With MACE-MPA-0 (machine-learned potential), we obtain for rhombohedral BeHgZn₂S₄ in R3m a frequency of the lowest Γ-point optical mode (negative values denote imaginary frequencies) of 33.97 cm⁻¹. With DFT-PBEsol, we obtain for Pt$_6$Zn$_8$Al intermetallic in No. 148 a frequency of the lowest Γ-point optical mode (negative values denote imaginary frequencies) of 36.16 cm⁻¹. Calculations on HfNbNiSi$_2$ (hafnium niobium nickel silicide) in No. 12 with DFT-PBEsol yield a frequency of the lowest Γ-point optical mode (negative values denote imaginary frequencies) of 97.78 cm⁻¹. Calculations on TiCoAl intermetallic in No. 107 with EAM (force field) (remark: doubtful: it relaxed to a cell whose proportions differ from the given one's by over 8%) yield a frequency of the lowest Γ-point optical mode (negative values denote imaginary frequencies) of 176.2 cm⁻¹. With PET-OMAD-S (machine-learned potential), we obtain for MgCdZnSe3 in P3m1 a frequency of the lowest Γ-point optical mode (negative values denote imaginary frequencies) of 36.74 cm⁻¹. With PET-OMat-S (machine-learned potential), we obtain for Y$_3$Ag$_2$Si$_4$ (yttrium silver silicide) in No. 12 a frequency of the lowest Γ-point optical mode (negative values denote imaginary frequencies) of 54.71 cm⁻¹. With DFT-PBEsol, we obtain for Ba$_2$GeO$_2$S$_2$ in No. 11 a frequency of the lowest Γ-point optical mode (negative values denote imaginary frequencies) of 51.78 cm⁻¹. With PET-OMat-S (machine-learned potential), we obtain for Ge$_3$C in No. 44 a frequency of the lowest Γ-point optical mode (negative values denote imaginary frequencies) of 43.19 cm⁻¹.